{"compound": "gaseous IrOCl3⁺", "system": "doublet, cation of: trichlorooxoiridium", "method": "ωB97X-D3(BJ)", "Ir partial atomic charge (Hirshfeld) [e]": 0.69, "O partial atomic charge (Hirshfeld) [e]": -0.04, "lowest Hirshfeld partial charge on any Cl atom [e]": 0.10, "max. Hirshfeld charge on one Cl atom [e]": 0.12, "Hirshfeld atomic spin population of iridium": 0.44, "Hirshfeld atomic spin population of oxygen": 0.34}
{"compound": "GaN", "system": "Ga-site K, total spin moment of 1 μB in the +1 charge state and 2 μB in the 0 charge state", "method": "r²SCAN", "remark": "the spin is unsure; may be a broken-symmetry spin state; other motions may carry the capture; such barriers missed their lab check, and real ones can be far lower", "Marcus barrier for electron capture in charge state +1 [eV]": 2.28}
{"compound": "butanal adsorbed on dried amorphous SiO2, with strained, exposed Si and 1.4 free OH per nm²", "system": "coverage 0.69 per nm², intact", "method": "rev-vdW-DF2//r2SCAN+rVV10", "remark": "the same calculation in r2SCAN+rVV10 missed its lab check; one small patch, and a learned potential made the glass; the surface is metastable, as it has a lower form; at best metastable, as a reacted form is lower in r2SCAN+rVV10", "adsorption energy, defined as E(adsorbate/surface) − E(surface) − E(free adsorbate) [eV]": -1.17}
{"compound": "4-atom Ni nanocluster on a single-layer 1T-HfS2 nanosheet", "system": "lowest-energy structure found, unreacted with the surface", "method": "r2SCAN+rVV10", "remark": "this method missed its lab check", "average adatom–adatom binding energy per atom of the cluster, isolated-adatom reference (positive = attractive) [eV]": -0.36, "energy to remove one atom from the cluster as an isolated adatom [eV]": -0.47, "energy per metal atom referenced to the bulk phase of the metal [eV]": 0.99, "average binding energy per atom of the supported cluster, free-atom reference (positive = bound) [eV]": 3.86, "splitting energy into 2-atom + 2-atom adsorbed clusters [eV]": 0.19}
{"compound": "pristine RuAl(110)", "system": "surface Ru atom (bonded to H, 6 Al and 4 Ru; level with the adsorbate-free surface's top heavy atom; one of 3 alike) beside reacted SiH3(NEt2) (split into C4H11NSi (on Al and Ru) and 2 × H (on Ru)), coverage 1.00 × 10¹⁴ cm⁻²", "method": "PBEsol ΔSCF on r2SCAN+rVV10 geometries", "remark": "its lab check passed, but had no case like this; its calibration, in a metal, may not carry over; other products may be lower", "EB(Ru 3d5/2) (EF = 0, calibrated to one experimental line) [eV]": 278.65}
{"compound": "(111) intrinsic stacking fault in a random fcc Cu0.917Si0.083 alloy", "system": "no solute enrichment or depletion", "method": "r²SCAN", "remark": "rough", "dilation normal to the fault plane [Å]": 0.01}
{"compound": "the aqueous cleavage of the Si-C bond of Si(OH)F2-CH3 (a cluster model of a low-k organosilicate) by water", "system": "3 further explicit waters, in pure water, associative path", "method": "ωB97M-V/C-PCM//B3LYP-D4", "remark": "this method missed its lab check", "overall free-energy barrier ΔG‡ (25 °C, largest climb from the reactants or any earlier minimum) [kJ/mol]": 174.2, "log₁₀(k_TST/s⁻¹) per bond (pure H₂O, 25 °C)": -17.7}
{"compound": "Al substituting for Si at the coincidence interface of C54 TiSi2(001) with Ru(0001)", "system": "0.79 nm² of interface per impurity atom, 1:3 surface cell coincidence, in-plane misorientation 29.9°, Ru slab strained by 2% and 1.4%, a axis shortest and c axis longest", "method": "RPBE", "remark": "the same calculation in r2SCAN missed its lab check; an idealized interface, with no sites tried inside the Ru; the conductor would break within itself first", "Rice-Wang change in cleavage work per impurity atom (negative when embrittling), impurity left on the Ru side of the cleaved interface [eV]": -0.13}
{"compound": "lone Cl adatom on Ti-terminated TiN(111) with nothing else adsorbed", "method": "rev-vdW-DF2", "remark": "the same calculation in r2SCAN+rVV10 missed its lab check on barriers; the program warned about an electronic state", "hopping diffusion barrier E_hop along the lowest-barrier direction [eV]": 0.254}
{"compound": "O vacancy in the interface region of SiO2 on Si(001), model 2", "system": "0.2 Å from interface 1 on the amorphous SiO2 side", "method": "HSE06", "remark": "one site in one model; one charge is only metastable; this method missed its lab check", "Fermi energy relative to the Si VBM at which charge states +2 and +1 are equally stable [eV]": -0.23, "Fermi energy relative to the Si VBM at which charge states +2 and 0 are equally stable [eV]": -1.12, "Fermi energy relative to the Si VBM at which charge states +1 and 0 are equally stable [eV]": -2.02}
{"compound": "wet-etch step in which aqueous F⁻ breaks the Si-Sn bond of the SiGeSn cluster model SiH3-SnH3", "system": "3 added explicit waters, c(etchant) = 1 mol/L, along the associative path", "method": "r2SCAN-D4/SMD//B3LYP-D4", "remark": "this method missed its lab check; the change with temperature is unreliable", "per-bond log10 TST rate (rate in s⁻¹) for 1 M etchant at T = 80 °C": 3.3}
{"compound": "Ta2Si", "space_group": "I4/mcm", "system": "Ta self-interstitial", "method": "r2SCAN + transition-state theory with r2SCAN vibrations", "remark": "this method missed its lab check on diffusion in compounds; its lowest form is Ta on Si's site plus Si interstitial", "lg D of the defect itself, ⊥ c, 300 °C, D in cm² s⁻¹": -14.9}